Simulation summary

* aluminium in Fm-3m, cleavage along the (100) plane, fracture between adjacent planes of atoms initially 1.99 Å apart: r2SCAN+rVV10 on r2SCAN geometries (remark: not checked against measurements) work of cleavage into two relaxed (1×1) surfaces 2.48 J m⁻², unrelaxed cleavage energy (total for both faces) 2.48 J m⁻², σ_max of the rigid traction–separation curve (estimated at the r²SCAN peak position) 16.3 GPa